First-principles data

the reaction CH3OH* → CH2OH* + H* on Rh(111) precovered with 1.9 (MeCp) per nm², 1.57 nm² cell by optB88-vdW//rev-vdW-DF2 (remark: the same calculation in rev-vdW-DF2 missed its lab check on clean surfaces' barriers; any barrier to entering the layer is left out) => E$_{TS}$ relative to the gas-phase reactant 0.13 eV
AlH$_{2}$Cl* on Al/Cu-terminated θ-CuAl$_{2}$(101) by detailed balance with unit sticking on r²SCAN+rVV10//rev-vdW-DF2 (remark: the same calculation in rev-vdW-DF2 missed its lab check on binding energies) => log10 k$_{des}$(200 °C) in s⁻¹ -0.9, log10 k$_{des}$(300 °C) in s⁻¹ 2.1, log10 k$_{des}$(400 °C) in s⁻¹ 4.2
underdense amorphous InGaZnO$_{4}$ of density 5.24 g/cm³, O atom (of a hydroxyl; neighbours Zn at 2.11 Å (which has 4 O), In at 2.28 Å (6 O), In at 2.37 Å (6 O); H at 0.975 Å; 0.97 Å from the defect) at interstitial H (charge +1; as a hydroxyl; nearest metals Zn at 2.5 Å, Zn at 2.5 Å, In at 2.8 Å, In at 2.8 Å and Ga at 2.9 Å), 1 eV broadening applied, energy calibrant: measured ZnO peak by r²SCAN with a full core hole (remark: such values missed their lab check; a learned potential made the glass; includes a lasting rearrangement of the glass) => O K-edge absorption threshold (taken at a cross-section of 0.25 Mb) 533.36 eV, absorption-weighted mean photon energy ⟨E⟩ at the O K edge from 528 to 548 eV 538.92 eV, energy position of peak 1 of 2 in the O K-edge X-ray absorption near-edge structure 536.7 eV, O K-edge NEXAFS peak energy (2nd peak out of 2) 539.0 eV
SiO$_{2}$ on Si$_{0.75}$Ge$_{0.25}$(001) strained to the silicon lattice, Si dangling bond (backed by two Si and one Ge, a model of the Pb1 centre) with added SH near the interface, depth in Si$_{0.75}$Ge$_{0.25}$ = 1.0 Å, relative to interface 1 by HISS (remark: one site in one model; the site was built around H, so may be tight; a lower structure may be missing; the passivant also bonds to other atoms; its depth differs with its charge; not checked against measurements) => binding energy of SH at the defect relative to a free SH radical (positive if bound), same charge 0 before and after 2.27 eV, binding energy (positive if bound) relative to a free SH radical, Fermi level at the VBM of Si$_{0.75}$Ge$_{0.25}$ 2.27 eV, E$_{b}$ (>0 bound, free SH radical reference) at midgap E$_{F}$ of Si$_{0.75}$Ge$_{0.25}$ 2.27 eV, binding energy (bound if positive) w.r.t. the free SH radical, n-type limit with E$_{F}$ at the CBM of Si$_{0.75}$Ge$_{0.25}$ 2.20 eV
Al- and Ta-codoped o-Hf$_{0.5}$Zr$_{0.5}$O$_{2}$ (Pca2₁), Al at 6.25% and Ta at 6.25% of the cation sublattice, Hf$_{14}$Zr$_{14}$Al$_{2}$Ta$_{2}$O$_{64}$ SQS (one configuration), (001) film strained biaxially by 0%, collective polarization reversal, anions crossing the cation planes, Pbcm-mediated by LDA (remark: the same calculation in r2SCAN+rVV10 missed its lab check; real films switch at far lower fields) => theoretical intrinsic coercivity from the steepest slope of the polarization-reversal path, forward 15.3 MV/cm, E$_{c}$,int from the path's maximum slope, backward direction 15.8 MV/cm
the reaction CH3C(CH2)N* → CH3CN* + CH2* on Si-terminated CoSi2(111) precovered with 5.4 N per nm², 1.12 nm² cell by r²SCAN+rVV10//rev-vdW-DF2 (remark: not checked against measurements; the surface itself rearranges; the layer rearranges into a lower form than its reference; the layer has a lower arrangement that the search missed; may include a further rebuilding of the surface; the layer is metastable) => reaction energy E$_{rxn}$, non-interacting separate adsorbates 1.62 eV
Cu substituting for Ni at the Σ5 (210)[001] symmetric tilt grain boundary in CsCl-type NiAl, substituting for Ni 0.3 Å from the boundary plane, one solute atom per 0.73 nm² by r2SCAN (remark: not checked against measurements) => ΔE$_{seg}$ from a substitutional site in bulk NiAl (negative = attractive) -0.31 eV
a-Si$_{3}$N$_{4}$ (NH$_{2}$ areal density = 4.3 nm⁻², NH areal density = 4.3 nm⁻²), etch step (*N)SiF3 + HF(g) → *NH + SiF4(g) (HF breaking the last Si-N back bond; once the site has reacted with 2 HF), scission of the 1.68 Å bond at the Si with starting bonds Si-F 1.57, 1.58, 1.59 Å and Si-N 1.68 Å, in-plane cell area 1.16 nm² by HSE06-D3(BJ)//r²SCAN+rVV10 (remark: r2SCAN+rVV10 missed its lab check on barriers; a higher saddle may lie on the way; its edge-sharing tetrahedra may be unusually reactive; one patch of a glass that a learned potential made; one site of one small amorphous model; the reference surface relaxed to a lower form; the surface is metastable, as it has a lower form) => E$_{act}$ (adsorbed reactants → TS) 1.73 eV, transition-state energy relative to the separated reactants 0.96 eV, E$_{a}$,rev (from adsorbed products) 2.02 eV
alpha-Al2O3 [R-3c], interstitial Ta, in the lowest form on its migration path by HSE06 (remark: a rival form or path lies close; not checked against measurements) => Ω$_{rel}$ for q = +2 with E$_{F}$ at the valence-band maximum 23.5 Å³, relaxation volume in charge state +2 with the Fermi level at the conduction band minimum 39.9 Å³
unsupported 6-cation-layer HfO$_{2}$ (100) slab cleaved from the cubic Fm-3m phase, after adsorption of 2 H$_{2}$O per 25 Å² on each of the two surfaces by r²SCAN on r²SCAN+rVV10 geometries (remark: not checked against measurements; the film left that phase as it relaxed, and what it became depends on the search; sensitive to the arrangement of H) => absolute vacuum-level difference between the two surfaces 1.24 eV
shorted parallel-plate capacitor made of (0001)-oriented WZ Al$_{0.67}$Sc$_{0.33}$N and (111)-oriented, titanium-terminated TiN electrodes, 8 cation planes thick, ordered alloy with zigzag chains of the rarer cation, rock-salt TiN strained to fit the film, abrupt single-domain model, polarized from bottom to top, with one added H atom in the layer of cation plane 7 from the bottom, one per 55 Å², neutral cell, planes counted from the interface that the polarization points away from by r²SCAN+rVV10 (remark: not checked against measurements; the electrode is strained by up to 5.6%) => polar cation–anion off-centring along the film normal in cation layer 7 0.59 Å, polar cation–anion off-centring along the film normal in cation layer 8 0.64 Å
twin boundary on the (44-81) plane of WC-type TaN by LDA + Landauer transport (remark: the same calculation in r2SCAN missed its lab check on pure metals' clean boundaries; a lower structure may exist; sensitive to the cell, as the crystal has few channels) => specific resistance, ↑ spin channel only 117 fΩ m², spin-down channel area-specific resistance 119 fΩ m²
the reaction Si3H8* → SiH3SiH2SiH2* + H* on Si-terminated NiSi2(111) precovered with 5.2 CH2CHCH2 per nm², 1.15 nm² cell by harmonic transition-state theory on RPBE//rev-vdW-DF2 (remark: the layer has a lower arrangement that the search missed; the surface itself rearranges; the search may have missed a lower arrangement of the layer; the barrier may be too low, as DFT didn't follow the whole path) => base-10 logarithm of the reaction probability per incident gas molecule at 300 °C, if not blocked by the layer -34.1
rock-salt magnesium oxide, $\mathrm{Cu_{Mg}}$, net magnetization 1 μB (q = 0), 0 μB (q = -1) by DD-r²SCAN (remark: such values missed their lab check) => full width at half maximum of the emission band at 0 K for electron capture at charge 0 0.78 eV, emission FWHM at 0 K for hole capture in charge state -1 0.75 eV
Si$_{3}$H$_{8}$/CoSi(100) (Co/Si termination, acac precoverage 2.6 × 10¹⁴ cm⁻²), 1.56 nm² cell, acac: acetylacetonate by r²SCAN+rVV10//rev-vdW-DF2 (remark: the same calculation in rev-vdW-DF2 missed its lab check on clean surfaces; an adsorbate has partly split; it may split as it lands; an adsorbed state may be short-lived; the slab's lower magnetic state isn't used; the clean surface's cell may differ in width) => shift in adsorption energy vs. the clean surface (positive if weaker) 2.08 eV
rhombohedral barium titanate [No. 160], $\mathrm{Si_{i}}$ by DD-RSH-CAM (remark: a lower state may be missing; this method missed its lab check) => (4+/2+) thermodynamic transition level above the valence band edge 3.45 eV, (4+/2+) thermodynamic transition level below the conduction band edge 1.74 eV